- amorphous InGaZnO4 of low density (5.24 g/cm³), In atom (neighbours O at 2.10, 2.15, 2.18, 2.26 and 2.30 Å; H at 1.86 Å; nearest metal Ga at 3.00 Å; 1.86 Å from the defect) at interstitial H (charge -1; as H on metal; nearest metals In at 1.9 Å, In at 2.1 Å, Ga at 3.1 Å, Ga at 3.1 Å and Zn at 3.4 Å): HSE06 on r²SCAN geometries (remark: such values missed their lab check, which had only other elements; a learned potential made the glass; usually not the lowest form at this charge) ¹¹⁵In NMR quadrupolar coupling parameter C_Q 245 MHz, quadrupolar asymmetry parameter ηQ 0.13
- amorphous phase of In-Ga-Zn-O with 3:1:2 cation stoichiometry, In atom (bonded to 5 O; 3.86 Å from the defect) at interstitial H (charge +1; as a hydroxyl; nearest metals In at 2.6 Å, In at 2.7 Å, Ga at 2.9 Å, In at 3.0 Å and Ga at 3.1 Å): HSE06 on r²SCAN geometries (remark: such values missed their lab check, which had only other elements; a learned potential made the glass) ¹¹⁵In NMR quadrupolar coupling parameter C_Q -146 MHz